Simulation summary

With r2SCAN+rVV10//rev-vdW-DF2, we obtain for the reaction Ni(CH2CHCH2)Cp(g) + 4 N2H4(g) → Ni(s) + 8 HCN(g) + 9 H2(g) (remark: this method missed its lab check, putting depositions too far uphill) a ΔE$_{el}$ for the reaction of 9.58 eV, a free energy of reaction, ΔG$_r$, at 200 °C and a partial pressure of 1 bar for each gas of -0.80 eV, a free energy of reaction, ΔG$_r$, at 300 °C and a partial pressure of 1 bar for each gas of -2.46 eV and a free energy of reaction, ΔG$_r$, at 400 °C and a partial pressure of 1 bar for each gas of -4.15 eV.
Calculations on the reaction Sc(Me-amd)Cp2(g) + 4 Al(CH3)3(g) → Al3Sc(s) + AlCp(g) + 19/2 C2H4(g) + 2 HCN(g) + 5 H2(g) (Me-amd: N,N'-dimethylacetamidinate) with r2SCAN+rVV10//rev-vdW-DF2 (remark: this method missed its lab check, putting depositions too far uphill) yield a ΔE$_{el}$ for the reaction of 14.79 eV, a free energy of reaction, ΔG$_r$, at 200 °C and a partial pressure of 1 bar for each gas of 6.37 eV, a free energy of reaction, ΔG$_r$, at 300 °C and a partial pressure of 1 bar for each gas of 4.87 eV and a free energy of reaction, ΔG$_r$, at 400 °C and a partial pressure of 1 bar for each gas of 3.38 eV.